Within r²SCAN, MnLi3C [P3m1, No. 156] is found to have a crystallographic density Dx of 1.92 g/cm3, a cohesion energy of 3.05 eV atom⁻¹ and a DOS at EF of 0.407 per eV per atom. Within r²SCAN, TaLiSiO5 [Cc, No. 9] is found to have a crystallographic density Dx of 5.13 g/cm3, a formation energy with respect to competing phases of 11 meV/atom and a cohesion energy of 6.53 eV atom⁻¹. Within r2SCAN+rVV10, PbRbCl3 [R3c, No. 161] is found to have a crystallographic density Dx of 3.96 g/cm3, a formation energy with respect to competing phases of 40 meV/atom and a cohesion energy of 3.35 eV atom⁻¹. Co2CaSrO5 [P1, No. 1] was studied in r2SCAN+U, where its crystallographic density Dx equals 4.78 g/cm3 and its formation energy with respect to competing phases equals 42 meV/atom. Within r2SCAN+U, CoFeVO5 [Pnma] is found to have a crystallographic density Dx of 4.26 g/cm3 and a formation energy with respect to competing phases of 28 meV/atom. Within GGA-PBE, Y2YbBaO5 [Cmcm, No. 63] is found to have a crystallographic density Dx of 6.67 g/cm3, a formation energy with respect to competing phases of 33 meV/atom, a cohesion energy of 6.22 eV atom⁻¹ and a DOS at EF of 0.35 per eV per atom. Within r²SCAN, KAgTe [Cmme] is found to have a crystallographic density Dx of 3.89 g/cm3 and a cohesion energy of 2.63 eV atom⁻¹. KLa4BiSe8 [I-4] was studied in r²SCAN, where its crystallographic density Dx equals 6.20 g/cm3, its formation energy with respect to competing phases equals 51 meV/atom and its cohesion energy equals 4.68 eV atom⁻¹. AlLiCs2Sb2 [Ibam, No. 72] was studied in GGA-PBE, where its crystallographic density Dx equals 4.18 g/cm3 and its cohesion energy equals 2.50 eV atom⁻¹. Within r2SCAN+U, FeLi2O3 [Fdd2, No. 43] is found to have a crystallographic density Dx of 3.82 g/cm3. Within r²SCAN, SnLi [P6_2, No. 171] is found to have a crystallographic density Dx of 4.38 g/cm3, a formation energy with respect to competing phases of 98 meV/atom, a cohesion energy of 2.65 eV atom⁻¹ and a DOS at EF of 0.04 per eV per atom. Within r²SCAN, CuUP2 [I4/mmm, No. 139] is found to have a crystallographic density Dx of 8.85 g/cm3, a formation energy with respect to competing phases of 16 meV/atom, a cohesion energy of 4.83 eV atom⁻¹ and a DOS at EF of 0.65 per eV per atom. In experiments on CuUP2 (tetragonal), the density is 9.01 g/cm³. Within r2SCAN+rVV10, Sr2Bi2Sn3I10 [R-3m] is found to have a crystallographic density Dx of 5.21 g/cm3, a formation energy with respect to competing phases of 27 meV/atom and a cohesion energy of 2.93 eV atom⁻¹. Within r²SCAN, BaAl2O7B2 [C2, No. 5] is found to have a crystallographic density Dx of 3.09 g/cm3, a formation energy with respect to competing phases of 41 meV/atom and a cohesion energy of 6.49 eV atom⁻¹. MnTi2Si2 [C2/m, No. 12] was studied in r²SCAN, where its crystallographic density Dx equals 4.78 g/cm3, its formation energy with respect to competing phases equals 90 meV/atom, its cohesion energy equals 5.02 eV atom⁻¹ and its DOS at EF equals 0.55 per eV per atom. Within r2SCAN+D4, CdGeP2 [Pna2_1, No. 33] is found to have a crystallographic density Dx of 4.61 g/cm3 and a formation energy with respect to competing phases of -18 meV/atom. Experimentally, CdGeP2 (chalcopyrite, I-42d) has a density of 4.48 g/cm³. Within r²SCAN, BaNaH3 [I4/mcm, No. 140] is found to have a crystallographic density Dx of 3.45 g/cm3, a formation energy with respect to competing phases of 25 meV/atom and a cohesion energy of 2.50 eV atom⁻¹. Within r²SCAN, TcN [P6_3/mmc, No. 194] is found to have a crystallographic density Dx of 9.70 g/cm3, a formation energy with respect to competing phases of 170 meV/atom, a cohesion energy of 5.51 eV atom⁻¹ and a DOS at EF of 0.63 per eV per atom. Within r2SCAN+U+rVV10, V2O2(SO4)3 [C2] is found to have a crystallographic density Dx of 2.83 g/cm3 and a formation energy with respect to competing phases of 3 meV/atom. Within r²SCAN, Co2IrAs3S3 [P21] is found to have a crystallographic density Dx of 7.67 g/cm3, a formation energy with respect to competing phases of 18 meV/atom and a cohesion energy of 4.32 eV atom⁻¹. Within r2SCAN+D4, Se3S5Br4 [Cm, No. 8] is found to have a crystallographic density Dx of 3.09 g/cm3. Within r²SCAN, PtFe4MnHf2 [Fd-3m, No. 227] is found to have a crystallographic density Dx of 11.62 g/cm3, a formation energy with respect to competing phases of 222 meV/atom, a cohesion energy of 5.23 eV atom⁻¹ and a DOS at EF of 0.92 per eV per atom. Within r2SCAN+rVV10, Pb3SiO5 [R3, No. 146] is found to have a crystallographic density Dx of 8.62 g/cm3, a formation energy with respect to competing phases of 58 meV/atom and a cohesion energy of 5.00 eV atom⁻¹. LaRhSi [P4/nmm] was studied in r²SCAN, where its crystallographic density Dx equals 6.77 g/cm3, its formation energy with respect to competing phases equals 52 meV/atom, its cohesion energy equals 5.68 eV atom⁻¹ and its DOS at EF equals 0.17 per eV per atom.